First-principles data

## interstitial C at the (211) twin boundary in θ-CuAl2, 1.36 solute atoms per nm²
RPBE results
remark: not checked against measurements; may include another fault beside the boundary
segregation energy from the same sort of site in bulk CuAl2 (negative if bound) at the most stable site: -0.14 eV